Within r²SCAN, the Ir2 Ta1 Zr1 (110) surface (P4/mmm, #123) (6.3 Å film) is found to have a density of states within about 0.2 eV of the Fermi level of 0.864 states/eV per atom. Within BEEF-vdW, the (001) surface of Nb6WMo5 (Immm) (20.3 Å film) is found to have a density of states within about 0.2 eV of the Fermi level of 0.756 states/eV per atom. the Al1 Pd4 (001) surface (P213, #198) (6.6 Å film) was studied in HSE, where its density of states within about 0.2 eV of the Fermi level equals 0.295 states/eV per atom. Within DFT-LDA, Ca3 Si4 Zn2 (C2/m, #12) is found to have a density of states within about 0.2 eV of the Fermi level of 0.314 states/eV per atom.